compound & symmetry & case & theory & remark & quadrupolar coupling constant χ of oxygen-17 [MHz] & site spin magnetisation (Voronoi-cell integration) [electrons] \\
\hline
alpha-alumina & R$\bar{3}$c, #167 & C$_{\mathrm{Al}}$–H$_{\mathrm{i}}$ complex, charge -1, spin 1/2, about C1 symmetry, nucleus: O with 1 C at 1.40 Å and 3 Al at 1.83 to 2.20 Å, 1.4 Å from the atom with the most spin & r2SCAN on HSE06 geometries & this charge is never the stable one & -7.89 & 0.077 \\